TaMoFe4 (space group P-3m1), (10-10) surface, 4.0 Å film by r²SCAN -> density of states within about 0.2 eV of the Fermi level 1.076 states/eV per atom, spin polarisation near the Fermi level -31.45 %, largest spin moment on one atom 2.878 μB
intermetallic LaSc2In3(101) surface (space group P4/mmm, no. 123), slab thickness = 10.3 Å by v2-sregTM -> density of states within about 0.2 eV of the Fermi level 0.845 states/eV per atom
LiCu2Si (space group Fm-3m) by HSE -> density of states within about 0.2 eV of the Fermi level 0.184 states/eV per atom, mean Fermi velocity 12.87 10⁵ m/s
intermetallic Cu6InSn(11-20) surface (space group P-6m2, no. 187), slab thickness = 13.6 Å by HSE -> density of states within about 0.2 eV of the Fermi level 0.272 states/eV per atom